Simulation summary

We ran HSE06 on oxygen vacancy near the a-SiO2/a-InGaZnO4 interface (model 2) (1.8 Å into the amorphous SiO2 from interface 2, at a site bonded to 1 In + 1 Si) (remark: one site in one model; this method missed its lab check) and found that its isotropic Si-29 hyperfine coupling of the atom with the most spin (charge state +1) is -1163.5 MHz.
When a (001)-oriented freestanding β-Ga2O3 (C2/m) film 6 cation layers thick (indexed on a 12.2 × 3.0 × 5.8 Å cell, 2×1 cell, with 1 × (O replaced by 2 F) on each face per 37 Å² cell) is calculated with r2SCAN+rVV10 (remark: not checked against measurements), the surface energy (mean of both faces, relative to the crystal and free HF and H2O at 0 K) is 0.89 J/m², the energy relative to the bulk β (C2/m) phase and free HF and H2O at 0 K is 172.3 meV per cation, the energy change from the bare film (per O replaced by 2 F, taking up HF and giving off H2O, negative if favorable) is -2.279 eV, the magnitude of the difference between its faces' vacuum levels is 0.00 eV and the change in ionisation energy from the bare film (from the bulk band edge, mean of both faces) is -1.09 eV.